Simulation summary

Compound; Space group; Case; Theory; Remark; Result; measured
MgLuCu2; P4/mmm; -; DFT (r2SCAN); -; "crystal density 7.840 g/cc; mean nearest-neighbour distance 2.793 Å; a-axis length 3.251 Å; c-axis lattice parameter 6.542 Å; minimum pair distance r_min around Cu sites 2.764 Å"; -
NaLaPb2O6; P4/mmm; -; DFT (r2SCAN); -; "crystal density 7.450 g/cc; mean nearest-neighbour distance 2.274 Å; a-axis length 4.173 Å; c-axis lattice parameter 8.607 Å; average nearest-neighbor distance at the 6-coordinate Pb site 2.137 Å"; -
SrMnIn3; Pm-3m; +2% uniaxial strain along [001]; DFT (r2SCAN); -; "crystal density 5.802 g/cc; mean nearest-neighbour distance 2.799 Å; min. Sr–1NN distance 3.642 Å; distance from Sr to its farthest first-shell neighbor 3.679 Å; average transverse strain -0.020 %"; -
Ag2ZnSiSSe3; Cm; -; DFT-PBEsol; -; "crystal density 5.301 g/cc; mean nearest-neighbour distance 2.315 Å; a-axis length 7.679 Å; unit-cell edge length b 7.799 Å; c-axis lattice parameter 7.150 Å; conventional unit-cell parameter β 122.2 °"; -
4H-SiC; -; started as P63mc (form 2); DFT (r2SCAN); -; "crystal density 3.222 g/cc; mean nearest-neighbour distance 1.884 Å; a-axis length 3.078 Å; c-axis lattice parameter 10.08 Å; minimum pair distance r_min around Si sites 1.883 Å"; density 3.22 g/cm³ (4H, 298 K, from lattice parameters), a = 3.081, c = 10.085 Å (4H)
Zr3C; P6322; -; DFT (r2SCAN); -; "crystal density 6.197 g/cc; mean nearest-neighbour distance 2.306 Å; a-axis length 5.752 Å; c-axis lattice parameter 5.345 Å; average nearest-neighbor distance at the 6-coordinate C site 2.306 Å"; -
NbAu; P4/mmm; -; DFT (r2SCAN); -; "crystal density 13.85 g/cc; a-axis length 2.881 Å; c-axis lattice parameter 4.187 Å; average nearest-neighbor distance at the 12-coordinate Au site 2.908 Å"; -
Ba2ScSe4; I4/mmm; -; DFT (r2SCAN); -; "crystal density 4.818 g/cc; mean nearest-neighbour distance 2.799 Å; a-axis length 5.166 Å; c-axis lattice parameter 16.41 Å; average distance from the Se site to its first coordination shell 2.630 Å"; -
MnPt14Sn; P4/mmm; -; DFT (r2SCAN); -; "crystal density 19.48 g/cc; mean nearest-neighbour distance 2.774 Å; average nearest-neighbor distance at the 12-coordinate Pt site 2.798 Å"; -
Hf2VMoN2; Amm2; -; DFT (r2SCAN); -; "crystal density 11.06 g/cc; mean nearest-neighbour distance 2.064 Å; a-axis length 3.096 Å; unit-cell edge length b 7.599 Å; c-axis lattice parameter 6.790 Å; average nearest-neighbor distance at the 3-coordinate V site 1.983 Å"; -
La3CuTiSe7; P6_3; -; DFT (r2SCAN); -; "crystal density 5.744 g/cc; mean nearest-neighbour distance 2.529 Å; a-axis length 10.78 Å; c-axis lattice parameter 6.209 Å; average nearest-neighbor distance at the 4-coordinate Ti site 2.380 Å"; -
SrCaY4O8; F-43m; -1.6% biaxial strain in the (001) plane; DFT (r2SCAN); -; "crystal density 4.506 g/cc; mean nearest-neighbour distance 2.279 Å; min. Sr–1NN distance 2.379 Å; distance from Sr to its farthest first-shell neighbor 2.379 Å; ε⊥ (normal to the (001) plane) 1.944 %"; -
Al4AsP3S8Se8; C2; -; DFT (r2SCAN); -; "crystal density 3.208 g/cc; mean nearest-neighbour distance 2.171 Å; a-axis length 18.04 Å; unit-cell edge length b 9.019 Å; c-axis lattice parameter 8.165 Å; conventional unit-cell parameter β 114.9 °"; -
MgVH6; R-3m; -; DFT (r2SCAN); -; "crystal density 2.326 g/cc; mean nearest-neighbour distance 1.777 Å; a-axis length 3.832 Å; c-axis lattice parameter 13.69 Å; average nearest-neighbor distance at the 2-coordinate H site 1.796 Å"; -
LuPd3Au; P1; P1 order with 44% unlike pairs; DFT (r2SCAN); -; "crystal density 13.49 g/cc; mean nearest-neighbour distance 2.817 Å; a-axis length 4.987 Å; unit-cell edge length b 4.999 Å; c-axis lattice parameter 7.639 Å"; -
Pd2CuAl4; R-3m; -; DFT (r2SCAN); -; "crystal density 6.055 g/cc; mean nearest-neighbour distance 2.542 Å; a-axis length 4.219 Å; c-axis lattice parameter 20.51 Å; average nearest-neighbor distance at the 11-coordinate Pd site 2.683 Å"; -
UAs; P6_3/mmc; -; DFT-PBEsol; -; "crystal density 8.951 g/cc; mean nearest-neighbour distance 2.800 Å; a-axis length 4.849 Å; c-axis lattice parameter 5.702 Å; minimum pair distance r_min around U sites 2.800 Å"; UAs (face-centred cubic, Fm-3m): density 10.77 g/cm³
Au2Cu3; C2/m; -; DFT (r2SCAN); -; "crystal density 13.80 g/cc; mean nearest-neighbour distance 2.621 Å; a-axis length 8.515 Å; unit-cell edge length b 3.812 Å; c-axis lattice parameter 6.033 Å; conventional unit-cell parameter β 134.1 °"; -
SnTe3; Pmmn; -; rev-vdW-DF2; -; "crystal density 6.529 g/cc; mean nearest-neighbour distance 3.110 Å; a-axis length 4.538 Å; unit-cell edge length b 6.240 Å; c-axis lattice parameter 9.009 Å; average nearest-neighbor distance at the 7-coordinate Sn site 3.308 Å"; -
FeOI; P2/c; -; rVV10; -; "crystal density 5.331 g/cc; mean nearest-neighbour distance 2.224 Å; a-axis length 3.677 Å; unit-cell edge length b 8.964 Å; c-axis lattice parameter 5.216 Å; conventional unit-cell parameter β 133.9 °"; -
Na3NbO8; I-42m; -; DFT (r2SCAN); -; "crystal density 3.286 g/cc; mean nearest-neighbour distance 1.749 Å; a-axis length 6.165 Å; average distance from the Na site to its first coordination shell 2.684 Å"; -
LaPtSi2; Cmcm; -; DFT-PBEsol; -; "crystal density 8.439 g/cc; mean nearest-neighbour distance 2.617 Å; a-axis length 4.313 Å; unit-cell edge length b 16.76 Å; c-axis lattice parameter 4.248 Å; average distance from the Si site to its first coordination shell 2.437 Å"; -
Mn4SiC2As; P-6m2; -; DFT-PBEsol; not the ground state; "crystal density 6.857 g/cc; mean nearest-neighbour distance 2.096 Å; a-axis length 2.927 Å; c-axis lattice parameter 11.32 Å; average nearest-neighbor distance at the 6-coordinate Si site 2.465 Å"; -
CoPd4In; Cmmm; -; DFT (r2SCAN); -; "crystal density 10.93 g/cc; mean nearest-neighbour distance 2.705 Å; a-axis length 4.057 Å; unit-cell edge length b 11.19 Å; c-axis lattice parameter 4.012 Å; average nearest-neighbor distance at the 12-coordinate Co site 2.760 Å"; -